First-principles data

According to r2SCAN, PbSnSSe (space group R3m) (remark: doubtful: it includes the strain energy of another functional's geometry) has a formation energy of -0.54 eV per atom.
At the PET-MAD-S 1.6 (machine-learned potential) level, ordered PdGe$_{0.5}$Si$_{0.5}$ (space group P2$_1$) shows a formation energy of -0.32 eV per atom.
At the PET-OMat-S (machine-learned potential) level, Hf$_2$ZrTa$_3$N$_6$ (hafnium zirconium tantalum nitride) (space group P-62m) shows a formation energy of -1.45 eV per atom.
At the PBE level, TiHfNbC$_3$ (titanium hafnium niobium carbide) (space group P3m1) shows a formation energy of -0.84 eV per atom.
At the PBEsol level, Th2S3-type Ti2O3 (space group Pnma) shows a formation energy of -3.06 eV per atom. Experimentally, Ti2O3 (R-3c) has a formation enthalpy of -1521.6 kJ/mol (298 K).
According to SevenNet-0 (machine-learned potential), Cs2TiPCl (space group P-6m2) has a formation energy of -0.82 eV per atom.
At the PBE level, NaLiTaNbO$_6$ (space group R3) shows a formation energy of -2.62 eV per atom.
According to PBE, low quartz (silica) has a formation energy of -2.69 eV per atom. Experiment gives SiO2 (P3221) a formation enthalpy of -217.5 kcal/mol (quartz, 298 K).
At the PBE+D3(BJ) level, a two-dimensional crystal of W$_2$MoS$_3$Se$_3$ (space group Cm) (1 monolayer) shows a formation energy of -0.68 eV per atom.
At the PET-MAD-S 1.6 (machine-learned potential) level, Pb$_3$S$_2$Se (space group P-3m1) shows a formation energy of -0.70 eV per atom.
According to TPSS, Al$_3$P$_2$As (space group P3m1) (remark: doubtful: it includes the strain energy of another functional's geometry) has a formation energy of -0.59 eV per atom.
At the LDA level, a two-dimensional crystal of ordered InSe$_{0.5}$S$_{0.5}$ (space group P6$_3$mc) (1 monolayer) (remark: doubtful: it includes the strain energy of another functional's geometry) shows a formation energy of -0.51 eV per atom.
According to PBE+D3(BJ), HgZnSeSO$_8$ (space group Pm) (remark: doubtful: it includes the strain energy of another functional's geometry) has a formation energy of -0.99 eV per atom.
According to revTPSS, Bi$_2$Sb$_2$Se$_3$Te$_3$ (space group Pm) (remark: doubtful: it includes the strain energy of another functional's geometry) has a formation energy of -0.26 eV per atom.
At the LDA level, a sheet of WMoSe4 (space group C2/m) (1 layer) (remark: doubtful: it includes the strain energy of another functional's geometry) shows a formation energy of -0.62 eV per atom.
At the LDA level, Mg$_2$CdZnO$_4$ (magnesium cadmium zinc oxide) (space group P3m1) shows a formation energy of -2.15 eV per atom.
According to PBE+D3(BJ), ZrV$_2$O$_6$H$_2$ (space group P-3m1) has a formation energy of -1.95 eV per atom.
At the MACE-MPA-0 (machine-learned potential) level, VW$_2$SiGe$_5$ (space group Cm) shows a formation energy of -0.10 eV per atom.
According to PBEsol, ordered Rb$_{0.5}$K$_{0.5}$Ba$_3$ (space group P-6m2) has a formation energy of 0.12 eV per atom.
According to PET-MAD-S 1.6 (machine-learned potential), chalcopyrite silver thiogallate (space group I-42d) has a formation energy of -0.66 eV per atom. In experiments on AgGaS2 (I-42d), the formation enthalpy is -302.8 kJ/mol (298 K, EMF).
At the PET-OMAD-S (machine-learned potential) level, intermetallic Zn$_7$Ag (space group P-6m2) shows a formation energy of -0.05 eV per atom.
At the revPBE level, Zn$_3$SeTe$_2$ (space group C222) (remark: doubtful: it includes the strain energy of another functional's geometry) shows a formation energy of -0.52 eV per atom.
According to PBE, a two-dimensional crystal of MoW$_3$S$_4$Te$_4$ has a formation energy of -0.42 eV per atom.
According to PBEsol, ordered Mg$_{0.25}$Zn$_{0.75}$O (space group Cm) has a formation energy of -1.77 eV per atom.
According to PBE, CaCuP (calcium copper phosphide) (space group P6$_3$/mmc) has a formation energy of -0.88 eV per atom.
According to PBEsol, RuNiSi$_2$ (ruthenium nickel silicide) (space group P4/mmm) has a formation energy of -0.53 eV per atom.
According to RPBE, PdPtSbSn (space group P3m1) (remark: doubtful: it includes the strain energy of another functional's geometry) has a formation energy of -0.44 eV per atom.
According to PBEsol, Ti$_2$IrNiGe$_2$ (titanium iridium nickel germanide) (space group Pmn2$_1$) (remark: doubtful: it includes the strain energy of another functional's geometry) has a formation energy of -0.67 eV per atom.
At the PBE level, In$_4$Ga$_4$AsP$_7$ (space group Pm) shows a formation energy of -0.31 eV per atom.
According to PW91, intermetallic MgTiNi$_2$Bi$_2$ (space group R3m) (remark: doubtful: it includes the strain energy of another functional's geometry) has a formation energy of -0.29 eV per atom.
According to PBE, MgCd$_2$Se$_3$ (magnesium cadmium selenide) (space group P6$_3$mc) has a formation energy of -0.83 eV per atom.
According to revPBE, a sheet of GeP has a formation energy of -0.02 eV per atom.